{"formula": "baddeleyite (zirconia)", "case": "C-for-O substitution neighboring a Cl-for-O substitution, charge 0, spin 1/2, on the O site with 4 Zr at a mean 2.21 Å and the O site with 3 Zr at a mean 2.09 Å, about C1 symmetry, nucleus: Zr with 6 O at 2.09 to 2.23 Å, 1 C at 2.27 Å and 1 Cl at 3.24 Å, 2.27 Å from the atom with the most spin", "xc": "PBEsol on HSE06 geometries", "remark": "this charge is never the stable one; the isotropic part is numerically unsure by about 3 MHz; the isotropic part lacks core polarization", "isotropic ⁹¹Zr hyperfine coupling a [MHz]": 5.46}
{"formula": "aqueous cleavage of the B-O bond of [B(OH)F2-OSiH3]⁻ (a cluster model of borosilicate glass) by HF with H3O⁺", "case": "microsolvated with 3 more H2O, 1 mol/L etchant, pre-formed etchant complex, dissociative pathway", "xc": "ωB97M-V/SMD//B3LYP-D4", "remark": "this method missed its lab check", "Gibbs energy of the reactant complex relative to the separated reactants (25 °C) [kJ/mol]": -12.5, "Gibbs energy of the product complex relative to the separated reactants (25 °C) [kJ/mol]": -26.2}
{"formula": "wurtzite AlN", "sg": "P63mc", "case": "N on Al's site, charge +3, Cs symmetry, local vibrational mode: the highest of 2, mainly a stretch of N-N", "xc": "RPBE at r2SCAN's lattice", "harmonic wavenumber [cm-1]": 1051}
{"formula": "hydroxylated monoclinic HfO2(-111), with 2.3 terminal OH and 2.3 bridging OH per nm²", "case": "reaction O-H* + ZrBr4 → O-ZrBr3* + HBr (first ligand exchange), cell area 1.31 nm²", "xc": "RPBE//r2SCAN+rVV10", "remark": "not checked against measurements; other bonds change too", "reaction energy (from the separated reactants to the separated products) [eV]": -0.10, "reaction energy (from the separated reactants to the adsorbed products, before desorption) [eV]": -0.05, "desorption energy of the gaseous product [eV]": -0.06}
{"formula": "amorphous In-Ga-Zn oxide (In:Ga:Zn = 2:1:2)", "case": "In atom (bonded to 6 O; 3.76 Å from the defect) at interstitial H (charge -1; as H on metal; nearest metals In at 1.8 Å, Zn at 1.9 Å, Ga at 2.7 Å, Zn at 2.8 Å and In at 3.6 Å)", "xc": "HSE06 on r2SCAN geometries", "remark": "such values missed their lab check, which had only other elements; a learned potential made the glass; usually not the lowest form at this charge; includes a lasting rearrangement of the glass", "quadrupole coupling C_Q of ¹¹⁵In [MHz]": 104}
{"formula": "amorphous indium-zinc oxide (1:1 In:Zn)", "case": "O atom (neighbours Zn at 1.91 Å (which has 4 O), Zn at 2.00 Å (4 O), Zn at 2.01 Å (4 O), In at 2.13 Å (4 O); 2.89 Å from the defect) at an O vacancy (charge 0; the missing O was bonded to 1 In and 2 Zn; nearest metals Zn at 1.4 Å, Zn at 1.7 Å, In at 1.9 Å, Zn at 3.4 Å and Zn at 3.5 Å), broadened by 1 eV, energy scale aligned to the experimental peak of ZnO", "xc": "r2SCAN with a full core hole", "remark": "such values missed their lab check; a learned potential made the glass", "onset of the O K-edge absorption (where the cross-section reaches 0.25 Mb) [eV]": 532.33, "centroid of the O K-edge absorption (over 528 to 548 eV) [eV]": 538.66, "peak energy of the O K-edge absorption (1st of 2 peaks) [eV]": 534.8, "peak energy of the O K-edge absorption (2nd of 2 peaks) [eV]": 537.5}
{"formula": "isolated Au adatom on Al(111) under 1.5% biaxial tensile strain", "xc": "r2SCAN+rVV10", "energy change on exchange with a surface atom [eV]": 0.141}
{"formula": "MgO (magnesium oxide)", "case": "Al-for-Mg substitution neighboring a vacant O site, charge +1, atom: Mg with 5 O at 2.08 to 2.12 Å, 2.1 Å from the defect", "xc": "DFT (r2SCAN)", "Bader charge of Mg (ground state) [e]": 1.64, "change in the Bader charge of Mg (from the perfect crystal) [e]": -0.03}
{"formula": "amorphous SnO2", "case": "reaction Sn-O + CH3OH → Sn-OCH3 + H-O of one molecule with one Sn-O bond, at one 1.92 Å bond picked for a low transition state, with the attacked Sn bonded to 6 O, and the leaving O to 2 Sn at an angle of 140° to the bond", "xc": "transition-state theory on r2SCAN+rVV10", "remark": "not checked against measurements; a learned potential made the glass; other bonds change too; the search is unsure in glasses with a metal; rough, as the saddle's unstable mode wasn't resolved; the attacked bond doesn't fully break; no tunnelling or back reaction", "log10 of the rate per bond in s⁻¹ (in equilibrium with the gas at 1 bar, 400 °C)": -6.6, "log10 of the rate per bond in s⁻¹ (in equilibrium with the gas at 1 bar, 900 °C)": -2.8}
{"formula": "uncoated NiAl(110) substrate", "case": "ordered monolayer of the phosphonic acid C8H19O3P (R-PO(OH)2 → RPO3H* + ½ H2, R = octyl), 2-molecule cell, 3.46 molecules/nm²", "xc": "rev-vdW-DF2", "remark": "this kind of calculation missed its lab check; such tilts were far too large", "mean tilt of the tails from the surface normal [degrees]": 49}
{"formula": "fivefold site of CrF3(01-12)", "case": "reaction Cr* + 3 F* + CH4(g) → Cr vacancy + CrF2(CH3)(g) + HF(g) at a top Cr atom (originally bonded to 5 F), 1.27 nm² supercell", "xc": "HSE06-D3(BJ)//r2SCAN+rVV10", "remark": "r2SCAN+rVV10 missed its lab check on which materials etch; includes a rearrangement of the surface", "overall reaction energy per atom removed [eV]": 7.25}
{"formula": "reaction Ni(CH2CHCH2)(Cp)* + H* → Ni(Cp)* + CH3CHCH2* on Ni-terminated δ-Ni2Si(100) (axes b < a < c) precovered with 7.6 H per nm²", "case": "supercell area of 1.05 nm²", "xc": "harmonic transition-state theory on rev-vdW-DF2", "remark": "this method missed its lab check on clean surfaces' barriers; the layer rearranges into a higher form than its reference, and a lower one may exist; an adsorbate's ring lies on the surface, and has nearly left its metal; the barrier may be too low, as DFT didn't follow the whole path; DFT didn't follow the whole path; may be too fast, as any rise to the separated fragments isn't counted", "log10 of the forward rate constant in s⁻¹ (200 °C, per site at unit coverages)": 4.9, "log10 of the forward rate constant in s⁻¹ (300 °C, per site at unit coverages)": 6.3, "log10 of the forward rate constant in s⁻¹ (400 °C, per site at unit coverages)": 7.3}
{"formula": "single Ti adatom at a close-packed step of fcc Co(100)", "xc": "transition-state theory on r2SCAN+rVV10 with RPBE's prefactor", "remark": "this method missed its lab check on barriers", "rate per path of hopping on the terrace (25 °C) [s⁻¹]": 4.5e+07, "rate per path of hopping on the terrace (100 °C) [s⁻¹]": 4e+08, "rate per path of hopping on the terrace (250 °C) [s⁻¹]": 4.8e+09, "rate per path of hopping on the terrace (400 °C) [s⁻¹]": 1.9e+10}
{"formula": "gaseous InCl3(thf)", "case": "name: trichloro(tetrahydrofuran)indium", "xc": "binary-encounter-Bethe (BEB) theory on G0W0 levels//ωB97X-D3(BJ)", "remark": "this method missed its lab check", "peak total electron-impact ionization cross section [Å²]": 25.9}
{"formula": "gas-phase reaction Ru(EtCp)(dmpd) + Si(NH2)4 → Ru(EtCp)(NH2) + Si(NH2)3(CH(C(CH2)(CH3))2)", "case": "second reactant: a molecular model of an amino group; surface modeled: silicon nitride; dmpd: 2,4-dimethylpentadienyl", "xc": "r2SCAN-D4//ωB97X-D3(BJ)", "remark": "not checked against measurements", "reaction enthalpy at 298 K [kJ/mol]": 298.9}
{"formula": "alpha-alumina", "sg": "R-3c, #167", "case": "C-for-Al substitution neighboring a Ca-for-Al substitution, lowest-energy configuration for each charge state", "xc": "DFT (r2SCAN)", "remark": "not checked against measurements", "lowest principal value of the elastic dipole (positive if it expands the crystal) (charge 0) [eV]": 15.7, "middle principal value of the elastic dipole (positive if it expands the crystal) (charge 0) [eV]": 23.0, "highest principal value of the elastic dipole (positive if it expands the crystal) (charge 0) [eV]": 24.4}
{"formula": "4H-silicon carbide", "case": "Si-on-C antisite neighboring a C interstitial, lowest-energy configuration for each charge state", "xc": "DFT (r2SCAN)", "remark": "not checked against measurements", "lowest principal value of the elastic dipole (positive if it expands the crystal) (charge 0) [eV]": 14.0, "middle principal value of the elastic dipole (positive if it expands the crystal) (charge 0) [eV]": 31.2, "highest principal value of the elastic dipole (positive if it expands the crystal) (charge 0) [eV]": 56.2}
{"formula": "clean Ta(110)", "case": "surface Ta atom (bonded to 10 Ta, and to O and 2 C of the adsorbate; 0.1 Å above the adsorbate-free surface's top heavy atom) beside intact adsorbed acetylacetone (enol), adsorbed at an areal density of 0.81/nm²", "xc": "RPBE ΔSCF on r2SCAN+rVV10 geometries", "remark": "its lab check passed, but had no case like this", "core-level Ta 4f7/2 binding energy (from the Fermi level, calibrated to one measured line) [eV]": 22.31, "core-level Ta 4f7/2 binding-energy shift (relative to the substrate's own line) [eV]": 0.74}
{"formula": "Si3≡Si• dangling bond near the Al2O3/Si(001) interface", "case": "0.9 Å into the Si from interface 1, the upper (001) face of Si against Al2O3, total charge 0, reaction: Si-H + NH3 → Si-NH2 + H2", "xc": "r2SCAN+rVV10", "remark": "one path at one site in one model; an end point may not be fully relaxed; the path dips below its start; not checked against measurements", "reaction energy (final less initial state) [eV]": -0.58}
{"formula": "aqueous conversion of [Nb(O2)3(H2O)2]⁻ (roughly dodecahedral, singlet, ligand bound by 6 O) to [Nb(HO2)(O2)2(OH)]⁻ (pentagonal pyramidal, singlet, ligand bound by 5 O, protonated at O)", "case": "balanced by liquid water; ligand, in any protonation state: peroxide", "xc": "ωB97M-V/SMD//B3LYP-D4 with no outer waters", "remark": "not checked against measurements", "standard Gibbs energy change at 25 °C [kJ/mol]": 11.6}
{"formula": "precursor complex in the gas-phase ligand metathesis of RuHF4 with AlH3 giving RuH2F3 and AlH2F", "case": "quartet state", "xc": "ωB97X-D3(BJ) (ωB97X-V for some structures)", "entropy at 298 K and 1 bar relative to the separated reactants [J/(mol K)]": -128.8}
{"formula": "bixbyite indium oxide", "sg": "Ia-3, #206", "case": "Mo-for-In substitution neighboring a Si-for-In substitution, charge +2, spin 1, on the In site with 6 O at a mean 2.19 Å and the In site with 6 O at a mean 2.19 Å, about C1 symmetry, nucleus: In with 6 O at 2.11 to 2.35 Å, 3.42 Å from the atom with the most spin", "xc": "hybrid DFT (HSE06)", "quadrupole coupling eQVzz/h of ¹¹⁵In [MHz]": 219, "field-gradient asymmetry η": 0.48, "net spin on the atom (in its Voronoi cell) [electrons]": 0.007, "net s spin on the atom (in its PAW sphere) [electrons]": 0.005, "net p spin on the atom (in its PAW sphere) [electrons]": 0.002}
{"formula": "low-density a-InGaZnO4 (ρ = 5.53 g/cm³)", "case": "O atom (neighbours Zn at 1.91 Å (which has 4 O), In at 2.05 Å (4 O), In at 2.25 Å (6 O), In at 2.52 Å (6 O)), pristine, quenched model 6, 1 eV broadening, energies calibrated against the measured ZnO peak", "xc": "r2SCAN with half a core hole", "remark": "such values missed their lab check; a learned potential made the glass", "peak energy of the O K-edge absorption (5th of 5 peaks) [eV]": 543.9}
{"formula": "cubic Au (gold)", "sg": "Fm-3m, #225", "case": "La on Au's site at the intrinsic stacking fault on (111), referenced to the corresponding site in the bulk crystal", "xc": "PBEsol on rescaled r2SCAN geometries (VASP)", "remark": "not checked against measurements", "site energy (1.2 Å from the fault's middle, in hexagonal stacking) [eV]": -0.103, "site energy (3.6 Å from the fault's middle, in cubic stacking) [eV]": -0.043}